Within r2SCAN, Bi1 Rh1 Sr1 (P2₁/c) is found to have a heat of formation of -0.64 eV per atom.
In4 Rb1 (I4/mmm) was studied in r2SCAN+rVV10, where its heat of formation equals -0.24 eV per atom.